hafnia [Pca21, No. 29], nearest-neighbor Vac(O)–Vac(Hf) pair, charge -1, spin 1/2, on the O site with 3 Hf at a mean 2.10 Å, about C1 symmetry, nucleus: Hf with 7 O at 2.08 to 2.23 Å, 2.08 Å from the atom with the most spin / PBEsol on HSE06 geometries (remark: this charge is never the stable one; the electron may be partly the host's own; the isotropic part lacks core polarization) / A_iso(¹⁷⁷Hf) -13.7 MHz / axial hyperfine constant b of hafnium-177 with A∥ = a + 2b -0.62 MHz
HfZrO4 [Pc], Al on Hf's site next to a vacancy of O, polar orthorhombic phase, Hf and Zr in alternate (001) planes, charge 0, spin 1/2, on the O site with 2 Hf and 2 Zr at a mean 2.19 Å, about C1 symmetry, nucleus: Hf with 7 O at 2.07 to 2.25 Å, 3.77 Å from the atom with the most spin / HSE06 (remark: hardly checked against measurements for such a metal; the isotropic part lacks core polarization) / A_iso(¹⁷⁷Hf) 13.2 MHz / axial hyperfine constant b of hafnium-177 with A∥ = a + 2b 0.53 MHz
hafnium orthosilicate [I41/amd, No. 141], point defect Vac(Si), charge -3, spin 1/2, about Cs symmetry, nucleus: Hf with 8 O at 2.05 to 2.26 Å, 2.05 Å from the atom with the most spin / DD-PBE0 on HSE06 geometries (remark: this charge is never the stable one; the isotropic part lacks core polarization) / A_iso(¹⁷⁷Hf) -8.86 MHz / axial hyperfine constant b of hafnium-177 with A∥ = a + 2b 2.54 MHz